Calculated properties

* reaction Ti(CH3)Cl3* + H* → Ti(CH3)Cl2* + HCl* on Al-terminated γ-TiAl(110) precovered with 8.8 H per nm², simulation cell of 1.37 nm² in the surface plane: r2SCAN+rVV10//rev-vdW-DF2 (remark: the same calculation in rev-vdW-DF2 missed its lab check on clean surfaces' barriers; the energy of spin polarization is rev-vdW-DF2's; only an estimate, as no saddle converged; the slab's lower magnetic state isn't used) E_act vs. separately adsorbed reactants 2.39 eV, ΔEa,app (covered − clean), with gas-phase reference states 0.39 eV
* orthorhombic perovskite O₃PbZr in Pbam, Zn_Pb center, 4-fold oxygen-coordinated 4g site, mean bond distance 2.50 Å: G0W0@r2SCAN + r2SCAN relaxation energies (remark: may be too deep; the host's gap is unsure; not converged with the cell's size; not checked against measurements) transition level (0/2-) above Ev 3.48 eV
* Al₇BN₈ in Cm, Pt_Al center, ordered alloy, Wyckoff position 4b, coordinated by 4 N at an average distance of 1.90 Å: G0W0@r2SCAN + r2SCAN relaxation energies (remark: spin-orbit coupling matters here, and is left out; less sure for a partly filled d or f shell; an unsure finite-size correction; the host's gap may be too narrow; not converged with the cell's size; not checked against measurements) triple acceptor level (2-/3-) above Ev 3.74 eV
* Si-O hydrolysis step in acidic wet etching of low-k OSG (modeled by the Si(CH₃)(OH)₂-OSiH₃ cluster) with aqueous H₃O⁺, 2 extra explicit H2O, [etchant] = 1 M, associative pathway: ωB97M-V/C-PCM//B3LYP-D4 (remark: this method missed its lab check; probably too high, as the hydronium must stay beside the bond) ΔG(separated reactants → reactant complex) at 25 °C 19.5 kJ mol⁻¹, Gibbs free energy of the first transition state (Si-O bond formation and H transfer) relative to the separated reactants at 25 °C 71.2 kJ mol⁻¹, Gibbs free energy change for forming the intermediate adduct from the separated reactants at 25 °C 66.9 kJ mol⁻¹, Gibbs energy of the Si–O cleavage/H-transfer transition state TS2 at 25 °C relative to the reactants at infinite separation 81.1 kJ mol⁻¹, ΔG(separated reactants → product complex) at 25 °C 44.9 kJ mol⁻¹